r²SCAN gives tetragonal Pt₆SnTe₂ (I4mm, tetragonal) a ΔEf of -0.23 eV per atom.
r2SCAN+U+rVV10 gives CdCo2Br6 (C2/m) a ΔEf of -0.73 eV per atom.
r²SCAN gives monoclinic Ca₃Cu₂Si₄ (C2/m, monoclinic) a ΔEf of -0.52 eV per atom.
r²SCAN predicts that Y3Ag2Ga4 (C2/m) has a ΔEf of -0.62 eV per atom.
r²SCAN predicts that Rb3Cd2O4 (C2/m) has a ΔEf of -1.13 eV per atom.
r2SCAN+U predicts that rhombohedral Cs₂MnSn₃O₈ (R3m, rhombohedral) has a ΔEf of -1.92 eV per atom.
r²SCAN gives monoclinic Nb₃CrMn₈ (Cm, monoclinic) a ΔEf of 0.06 eV per atom.
r²SCAN predicts that orthorhombic Mg₂Pt₄Al₃ (Cmce, orthorhombic) has a ΔEf of -0.95 eV per atom.
r²SCAN predicts that orthorhombic Ni₃Rh₂Cu (Fddd, orthorhombic) has a ΔEf of 0.04 eV per atom.
r²SCAN predicts that Ir3B2 (Fdd2) has a ΔEf of -0.21 eV per atom.
r2SCAN+U gives monoclinic Ba₃Cr₂O₈ (Cc, monoclinic) a ΔEf of -2.69 eV per atom.
r2SCAN+rVV10 predicts that tetragonal Rb₂KCd₂Cl₇ (I4/mmm, tetragonal) has a ΔEf of -1.88 eV per atom.
r²SCAN predicts that monoclinic Ba₃Sr₂Au₂ (C2/m, monoclinic) has a ΔEf of -0.49 eV per atom.
r2SCAN+rVV10 predicts that tetragonal Cs₂EuBr₂Cl₂ (I4/mmm, tetragonal) has a ΔEf of -2.37 eV per atom.
r²SCAN predicts that cubic Ba₂Mg₆PdZn (Fm3̄m, cubic) has a ΔEf of -0.19 eV per atom.
r²SCAN gives hexagonal Mg₂Ni₁₂Si₇ (P6̄, hexagonal) a ΔEf of -0.48 eV per atom.
r²SCAN gives monoclinic YbCuGa₃ (C2/m, monoclinic) a ΔEf of -0.47 eV per atom.
r²SCAN gives orthorhombic La₂MoN₃ (Immm, orthorhombic) a ΔEf of -1.27 eV per atom.
r2SCAN+U predicts that V5O12 (P1) has a ΔEf of -2.26 eV per atom.
r²SCAN gives Sc8C3NS4 (R-3m) a ΔEf of -1.71 eV per atom.
r²SCAN gives Chevrel phase ErMo₆S₈ a ΔEf of -1.06 eV per atom.
r2SCAN+U gives triclinic MgMn₄Si₈O₂₂ (P1, triclinic) a ΔEf of -2.81 eV per atom.
r²SCAN predicts that hexagonal Co₂TaGa (P6₃/mmc, hexagonal) has a ΔEf of -0.23 eV per atom.
r²SCAN gives cubic Fr₂TcF₆ (Fm3̄m, cubic) a ΔEf of -2.84 eV per atom.
r²SCAN gives Pd4Au3Al (I4/mmm) a ΔEf of -0.37 eV per atom.
r2SCAN+rVV10 predicts that monoclinic OsBr₂Cl₈ (C2/m, monoclinic) has a ΔEf of -0.40 eV per atom.
r²SCAN gives Na3Mg(CO3)(PO4) (P21/m) a ΔEf of -2.35 eV per atom.
r²SCAN predicts that monoclinic LaPd₂Al₈ (C2/m, monoclinic) has a ΔEf of -0.59 eV per atom.
r²SCAN predicts that tetragonal Ac₂Ti₂O₅S₂ (I4/mmm, tetragonal) has a ΔEf of -3.13 eV per atom.
r²SCAN gives monoclinic FeRu₃Ir₄ (C2/m, monoclinic) a ΔEf of -0.01 eV per atom.
r²SCAN predicts that hexagonal La₃Rh₉Sn₃Si₂ (P6̄2m, hexagonal) has a ΔEf of -0.85 eV per atom.
r²SCAN gives monoclinic Ti₆C₂O₃N (C2/m, monoclinic) a ΔEf of -2.09 eV per atom.